According to r2SCAN, Mn on Hf's site in HfSiO4 [I41/amd] (net spin 4 μB at charge -1 and 5 μB at charge -2) (remark: from an extrapolated curve; such barriers missed their lab check, and real ones can be far lower) has a classical activation energy for electron capture at charge -1, from the CC diagram of 0.95 eV.
At the DD-r2SCAN level, Ag in an interstitial position in alpha-Al$_{2}$O$_{3}$ [R-3c, rhombohedral] (net spin 1 μB at charge +2 and 0 μB at charge +1) (remark: the same atoms are lower as another defect; from an extrapolated curve; such barriers missed their lab check, and real ones can be far lower) shows a classical activation energy for hole capture at charge +1, from the CC diagram of 0.48 eV.
At the r2SCAN level, a Ni-on-Mg substitution in rock-salt MgO (net spin 1 μB at charge +1 and 2 μB at charge 0) (remark: from an extrapolated curve; such barriers missed their lab check, and real ones can be far lower) shows a classical activation energy for hole capture at charge 0, from the CC diagram of 0.04 eV and a Marcus-theory energy barrier to hole capture, initial charge 0 of 0.06 eV.
At the HISS level, Ca on Ga's site next to a vacancy of O in β-Ga2O3 [C2/m] (on the Ga site with 4 O neighbours at a mean 1.84 Å and the O site with 3 Ga neighbours at a mean 1.91 Å, net spin 1 μB at charge +2 and 0 μB at charge +1, in a metastable form at charge +1) (remark: the host also self-traps holes; such barriers missed their lab check, and real ones can be far lower) shows a classical activation energy for hole capture at charge +1, from the CC diagram of 0.02 eV and a Marcus-theory energy barrier to hole capture, initial charge +1 of 0.02 eV.
According to HSE06, a substitutional Zr impurity in diamond (C) (net spin 1 μB at charge +1 and 0 μB at charge 0) (remark: from an extrapolated curve; such barriers missed their lab check, and real ones can be far lower) has a classical activation energy for hole capture at charge 0, from the CC diagram of 0.05 eV.
At the DD-r2SCAN level, an As-on-N substitution adjacent to an As-on-N substitution in wurtzite GaN [P6$_{3}$mc, hexagonal] (net spin 1 μB at charge +1 and 0 μB at charge 0) (remark: such barriers missed their lab check, and real ones can be far lower) shows a classical activation energy for electron capture at charge +1, from the CC diagram of 0.79 eV, a Marcus barrier for conduction-band electron capture by the +1 charge state of 1.16 eV and a Marcus-theory energy barrier to hole capture, initial charge 0 of 0.30 eV.
According to DD-r2SCAN, Be on Ga's site next to a vacancy of As in zinc-blende GaAs [F-43m] (net spin 1 μB at charge -1 and 0 μB at charge -2) (remark: one charge is never the lowest (negative U); the pair isn't bound at some charges; one vibration describes it poorly; such barriers missed their lab check, and real ones can be far lower) has a classical activation energy for electron capture at charge -1, from the CC diagram of 0.06 eV and a Marcus barrier for conduction-band electron capture by the -1 charge state of 0.02 eV.
At the r2SCAN level, an Os-on-Ti substitution in rutile TiO$_{2}$ (net spin 3 μB at charge +1 and 2 μB at charge 0) (remark: depends on the cell's size; from an extrapolated curve; such barriers missed their lab check, and real ones can be far lower) shows a classical activation energy for electron capture at charge +1, from the CC diagram of 0.01 eV and a Marcus barrier for conduction-band electron capture by the +1 charge state of 0.02 eV.
At the r2SCAN level, a C-on-Si substitution in β-Si$_{3}$N$_{4}$ [P6$_{3}$/m, hexagonal] (net spin 0 μB at charge -2 and 1 μB at charge -3) (remark: one charge is never the lowest (negative U); one vibration describes it poorly; such barriers missed their lab check, and real ones can be far lower) shows a classical activation energy for electron capture at charge -2, from the CC diagram of 0.92 eV.
According to HISS, N on O's site in cubic Y2O3 [Ia-3] (net spin 0 μB at charge +1 and 1 μB at charge 0) (remark: one charge is never the lowest (negative U); the spin is unsure; a lower electronic state was found; the carrier changes its orbital on the way; one vibration describes it poorly; the host also self-traps holes; such barriers missed their lab check, and real ones can be far lower) has a classical activation energy for hole capture at charge 0, from the CC diagram of 0.06 eV.
At the r2SCAN level, a vacant C site adjacent to a vanadium-on-Si substitution in 4H-SiC [P6$_{3}$mc, hexagonal] (on the hexagonal site of C and the hexagonal site of Si, net spin 0 μB at charge -1 and 1 μB at charge -2, in a metastable form at charge -2) (remark: such barriers missed their lab check, and real ones can be far lower) shows a classical activation energy for electron capture at charge -1, from the CC diagram of 0.02 eV and a Marcus barrier for conduction-band electron capture by the -1 charge state of 0.02 eV.
According to r2SCAN, H in an interstitial position in α-quartz GeO$_{2}$ [P3$_{1}$21, trigonal] (net spin 0 μB at charge +1 and 1 μB at charge 0) (remark: one charge is never the lowest (negative U); from an extrapolated curve; such barriers missed their lab check, and real ones can be far lower) has a classical activation energy for electron capture at charge +1, from the CC diagram of 0.48 eV, a Marcus barrier for conduction-band electron capture by the +1 charge state of 0.48 eV and a Marcus-theory energy barrier to hole capture, initial charge 0 of 0.55 eV.
At the r2SCAN level, F in an interstitial position adjacent to a substitutional Sn impurity in diamond cubic Si [Fd-3m, cubic] (net spin 1 μB at charge 0 and 0 μB at charge -1, in a metastable form at charge 0) (remark: one charge is never the lowest (negative U); such barriers missed their lab check, and real ones can be far lower) shows a classical activation energy for electron capture at charge 0, from the CC diagram of 0.52 eV.
At the r2SCAN level, H in an interstitial position adjacent to a Ca-on-Al substitution in wurtzite AlN (net spin 1 μB at charge -1 and 0 μB at charge -2) (remark: one charge is never the lowest (negative U); the pair isn't bound at some charges; such barriers missed their lab check, and real ones can be far lower) shows a classical activation energy for electron capture at charge -1, from the CC diagram of 0.30 eV, a Marcus barrier for conduction-band electron capture by the -1 charge state of 0.46 eV and a Marcus-theory energy barrier to hole capture, initial charge -2 of 0.31 eV.
According to r2SCAN, H in an interstitial position adjacent to a N-on-O substitution in bixbyite In$_{2}$O$_{3}$ (net spin 1 μB at charge +1 and 0 μB at charge 0, in a metastable form at charge 0) (remark: one charge is never the lowest (negative U); the host also self-traps holes; from an extrapolated curve; such barriers missed their lab check, and real ones can be far lower) has a classical activation energy for hole capture at charge 0, from the CC diagram of 0.01 eV.
At the DD-r2SCAN level, a vacant P site in zinc-blende GaP [F-43m, cubic] (net spin 1 μB at charge +2 and 0 μB at charge +1) (remark: one charge is never the lowest (negative U); such barriers missed their lab check, and real ones can be far lower) shows a classical activation energy for hole capture at charge +1, from the CC diagram of 0.11 eV.